| Crystal | Space group | Theory | Result |
|---|---|---|---|
| Ca2Ni3O8 | C2/m | r²SCAN+U | VB1–VB2 splitting 0.16 eV |
| Ba2Au7In | P-4m2 | r2SCAN meta-GGA | atomic volume 24.8 Å³ per atom |
| rhombohedral Th2Ni7 | No. 166 | r2SCAN meta-GGA | Fermi-level DOS including spin-orbit effects 0.77 per eV per atom |
| tetragonal holmium chromate | No. 98 | r²SCAN+U | mean Cr spin magnetic moment including the spin polarization it induces 1 Bohr magnetons |
| orthorhombic YTa3C4 | No. 65 | r2SCAN meta-GGA | Y 4d partial density of states at the Fermi level per eV per Y atom 0.19; Ta 5d partial density of states at the Fermi level per eV per Ta atom 0.43; C 2p partial density of states at the Fermi level per eV per C atom 0.15 |
| cubic HfRhBi | No. 216 | HSE06 hybrid DFT | computed Eg^dir 0.75 eV; computed electronic band gap Eg with SOC included 0.75 eV; computed direct band gap with SOC 0.75 eV |
| cubic BaLa3Mn4O12 | No. 229 | r²SCAN+U | spectral position of the reflectivity minimum 490 nm; dip reflectivity R_dip 4 % |
| tetragonal Al2TeS4 | No. 87 | r2SCAN meta-GGA | elastic stiffness constant C16 1.0 GPa |